Simulation summary

At the PBEsol level, the (10-10) Pb$_{4}$S$_{3}$Se surface (space group #166) (6.1 Å film) shows a surface energy σ of 0.48 J/m^2.